DFT results

| crystal | method | result |
|---|---|---|
| the reaction MoF4* → MoF3* + F* on Mo(321) | rev-vdW-DF2 | r(Mo···F) of the scissile bond in the transition structure 2.57 Å; absolute value of the transition-state imaginary frequency, frozen slab 109 cm-1; Bader charge on the adsorbate in the transition state (net) -1.65 e; ΔE_ZPE‡ for the forward reaction -0.02 eV |
| reaction of adsorbed Mo(NH)F₂ with adsorbed H to produce adsorbed Mo(NH)F and HF on the Mo/N-terminated (001) surface of β-Mo₂N | rev-vdW-DF2 | r(Mo···F) of the scissile bond in the transition structure 3.45 Å; F···H distance in the TS geometry (bond making) 1.16 Å; absolute value of the transition-state imaginary frequency, frozen slab 671 cm-1; Bader charge on the adsorbate in the transition state (net) -1.09 e; ΔE_ZPE‡ for the forward reaction -0.07 eV |